## K3AgBr3I (space group Cm)
r²SCAN results
lowest Γ-point phonon frequency excluding acoustic modes (imaginary reported as negative): 34.25 1/cm
mean electronic dielectric constant ε∞: 2.854
long-wavelength index of refraction (isotropic average): 1.689

## Na2Cu2ZrTe4 (sodium copper zirconium telluride) (space group C2/m)
r²SCAN results
E_f: -0.78 eV/atom

## Sc3TaO7 (space group C2221)
HSE06 results
computed minimum direct energy gap: 5.241 eV

## aluminium (Al) (space group P6/mmm)
GAM results
remark: without LO-TO splitting
highest phonon wavenumber at q = 0 (without LO–TO splitting): 383 1/cm